amorphous InGaZnO4 with 6.9 OH per nm², surface O atom (bonded to H and In, and to Al of the adsorbate; donating an H bond to O; 0.2 Å above the adsorbate-free surface's top heavy atom) beside reacted AlMe3 (split into C2H6Al (on O) and CH3 (on Ga)), coverage 0.86 per nm²; PBEsol ΔSCF on r2SCAN+rVV10 geometries (remark: its lab check passed, but had no case like this; one small patch, and a learned potential made the glass; the surface is metastable, as it has a lower form; other products may be lower); O 1s XPS peak position on a binding-energy scale zeroed at the adsorbate-free surface's vacuum level and calibrated with one measured line 536.88 eV; binding energy offset of the oxygen 1s photoemission peak from the substrate's own peak 2.24 eV
bare α-Al₂O₃ (0001) substrate, O atom (bonded to C, and to Al of the surface; one of 2 alike) of intact adsorbed CO2, surface coverage 0.73 nm⁻²; PBEsol ΔSCF on r2SCAN+rVV10 geometries; O 1s XPS peak position on a binding-energy scale zeroed at the adsorbate-free surface's vacuum level and calibrated with one measured line 538.23 eV; binding energy offset of the oxygen 1s photoemission peak from the substrate's own peak 2.77 eV
SiO₂(101) (α-cristobalite, single SiOH: 4.9 nm⁻²), surface O atom (bonded to Si, and to Hf of the adsorbate; 0.3 Å below the adsorbate-free surface's top heavy atom) beside the adsorbed product of the step O-H* + Hf(OMe)4 → O-Hf(OMe)3* + MeOH, surface coverage 0.61 nm⁻²; PBEsol ΔSCF on r2SCAN+rVV10 geometries (remark: its lab check passed, but had no case like this; the product may have lower forms); O 1s XPS peak position on a binding-energy scale zeroed at the adsorbate-free surface's vacuum level and calibrated with one measured line 536.96 eV; binding energy offset of the oxygen 1s photoemission peak from the substrate's own peak -0.99 eV
bare monoclinic-phase HfO₂ (-111) substrate, O atom (in C2H3O2; bonded to C, and to Hf of the surface; one of 2 alike) of reacted acetic acid (split into C2H3O2 (on Hf) and H (on O)), surface coverage 0.76 nm⁻²; r2SCAN ΔSCF on r2SCAN+rVV10 geometries (remark: its lab check passed, but had no case like this; other products may be lower); O 1s XPS peak position on a binding-energy scale zeroed at the adsorbate-free surface's vacuum level and calibrated with one measured line 537.28 eV; binding energy offset of the oxygen 1s photoemission peak from the substrate's own peak 1.79 eV; O 1s XPS shift due to initial-state effects, measured from the substrate's own peak 0.66 eV; final-state relaxation term in BE(O 1s) − BE(substrate O 1s) 1.13 eV